optB86b-vdW predicts that SrCu2O2 (I41/amd) (-2% [001] uniaxial strain) has a calculated direct gap Eg,dir of 1.918 eV. In the lab, unstrained SrCu2O2 (tetragonal, I41/amd) shows a band gap of 3.3 eV (direct).
TM gives ScFeO3 (Amm2) (remark: not the ground state) a formation enthalpy of -2.35 eV/atom.
r2SCAN meta-GGA gives Zr2InN (P63/mmc) ((11-20)-plane biaxial strain: +2%) a lattice parameter a of 3.331 Å, a lattice constant c of 15.20 Å, a calculated density of 7.194 g/cm3, an average nearest-neighbour interatomic distance of 2.500 Å, a min. Zr–1NN distance of 2.275 Å and a d_max from Zr to its first coordination shell of 2.314 Å. Experimentally, unstrained Zr2InN (MAX phase, P63/mmc) has a = 3.27, c = 14.83 Å. Experimentally, unstrained Zr2InN (P63/mmc) has a density of 7.53 g/cm³ (theoretical density from lattice parameters).
r²SCAN+D3(BJ)-ATM gives yttrium niobate (YNbO4) (I41/amd) a lowest zone-center optical phonon frequency (negative if imaginary) of 81.66 cm-1, a ⟨ε∞⟩ of 3.778, a long-wavelength index of refraction (isotropic average) of 1.944 and a birefringence n∥ − n⊥ relative to the optic axis of 0.146.
DFT (PBEsol) gives In4As2NP (Cm) a lowest zone-center optical phonon frequency (negative if imaginary) of 31.65 cm-1.
r²SCANh predicts that ordered Sc0.75Ga0.25N (Pmmn) (in the Sc3InN4 lattice) has a calculated E_gap of 1.53 eV.
HSE06 hybrid DFT gives CaNi4S4O4 (C2/m) a mean atomic volume of 13.6 Å³ per atom.
DFT-LDA predicts that rhenium nitride tetrachloride (ReNCl4) (I4) (P = 4 GPa) has a lowest zone-center optical phonon frequency (negative if imaginary) of 144.4 cm-1.
TASK gives Sr3SSe2 (Immm) a mh* (harmonic average over directions) of 0.584 m0.
HSE06 hybrid DFT gives Cs2LiTlCl6 (Fm-3m) a mean atomic volume of 28.9 Å³ per atom.
r2SCAN meta-GGA predicts that WSn3S6Te2 (P3m1) (in the WMo3S6Te2 lattice) (remark: doubtful) has a near-Fermi-level density of states (DOS, window half-width ≈ 0.4 eV) of 0.274 states/eV per atom.
HISS gives CaY3 (P-6m2) a calculated E_gap of 0.00 eV.
DFT-LDA gives PtNiCu2 (P4/mmm) a near-Fermi-level density of states (DOS, window half-width ≈ 0.2 eV) of 1.178 states/eV per atom.
HISS predicts that PdB (Cmcm) (remark: without LO-TO splitting) has a highest optical phonon frequency at Γ of 936 cm-1.
r2SCAN meta-GGA gives NaLi2Zr3Rh3Sn3 (Imm2) (P = 3 GPa) a mean atomic volume of 16.8 Å³ per atom.
DFT (PBEsol) gives ordered Ga0.5Al1.5NAs (P3m1) a mean atomic volume of 16.2 Å³ per atom.
rev-vdW-DF2 gives WCrSi2C4 (P3m1) (remark: doubtful: it includes the strain energy of another functional's geometry) a formation enthalpy of 0.21 eV/atom.
evGW0@PBEsol gives YSc3In2N6 (P3m1) a calculated direct gap Eg,dir of 2.082 eV.
MACE-MPA-0 (machine-learned potential) gives SrCuBiS3 (Cmcm) a lowest zone-center optical phonon frequency (negative if imaginary) of 25.16 cm-1.
DFT (PBEsol) predicts that AgCuBi2S2Te2 (C2) has a formation enthalpy of -0.08 eV/atom.
DFT (PBEsol) predicts that NbMo2 (Fd-3m) has a near-Fermi-level density of states (DOS, window half-width ≈ 0.4 eV) of 1.071 states/eV per atom, an arithmetic mean of the Voigt and Reuss shear moduli of 40.12 GPa, an isotropic Young's modulus in the Voigt–Reuss–Hill (VRH) scheme of 113.9 GPa, a c11 of 274.1 GPa, a c12 of 218.9 GPa and a c44 of 51.50 GPa.
MACE-MPA-0 (machine-learned potential) predicts that BaIn2S2Se2 (Cccm) (remark: without LO-TO splitting) has a highest optical phonon frequency at Γ of 319 cm-1.
TM gives RuNiIr (I4mm) (in the RuNiCu lattice) a calculated E_gap of 0.00 eV.
rev-vdW-DF2 predicts that KIrSe2 (R3m) has a calculated E_gap of 0.81 eV.
r2SCAN meta-GGA predicts that TiNb2B6 (R-3m) has a near-Fermi-level density of states (DOS, window half-width ≈ 0.2 eV) of 0.251 states/eV per atom.
r2SCAN meta-GGA predicts that orthorhombic cadmium orthostannate (remark: without LO-TO splitting) has a highest optical phonon frequency at Γ of 611 cm-1.
optB88-vdW predicts that TiCuPt (P63/mmc) has a near-Fermi-level density of states (DOS, window half-width ≈ 0.2 eV) of 0.767 states/eV per atom.
DFT (PBEsol) predicts that CsBaBr3 (R-3c) has a formation enthalpy of -2.15 eV/atom.
SOGGA gives ordered Mg0.5Cd0.5O (R3m) a lowest zone-center optical phonon frequency (negative if imaginary) of 81.07 cm-1.
r²SCAN+rVV10 gives PtNi2Al (I-4m2) (remark: doubtful: it includes the strain energy of another functional's geometry) a formation enthalpy of -0.55 eV/atom.
DFT (PBEsol) predicts that matlockite-type BaFI (P4/nmm) has a formation enthalpy of -3.02 eV/atom.
PET-MAD-S 1.6 (machine-learned potential) predicts that Na2AcYS4 (P2/m) (P = 3 GPa) (remark: without LO-TO splitting) has a highest optical phonon frequency at Γ of 309 cm-1.